{"formula": "lead zirconium oxide", "sg": "No. 55", "case": "+1% biaxial strain in the (001) plane", "xc": "GW (G₀W₀@r2SCAN)", "computed band-gap energy [eV]": 3.73}
{"formula": "InGa₃AsSb₃", "sg": "No. 156", "xc": "LDA", "computed band-gap energy [eV]": 0.00}
{"formula": "AlSc2InN4", "sg": "P2/m", "xc": "PBEsol", "computed band-gap energy [eV]": 1.35}
{"formula": "Ag₅BiO₅", "sg": "No. 12", "case": "+1.6% biaxial strain in the (001) plane", "xc": "BLYP", "computed band-gap energy [eV]": 0.00}
{"formula": "GeSc₂Te₄", "sg": "No. 82", "xc": "HSE06", "computed band-gap energy [eV]": 0.90}
{"formula": "Ti₃Ir₂NiAl₂Si", "sg": "No. 38", "xc": "PBEsol", "computed band-gap energy [eV]": 0.00}
{"formula": "Ru₃Pt", "sg": "No. 44", "case": "+1.5% shear strain between [100] and [010]", "xc": "HSE06", "computed band-gap energy [eV]": 0.00}
{"formula": "TaW₃S₄Se₄", "sg": "No. 44", "xc": "MS0", "computed band-gap energy [eV]": 0.00}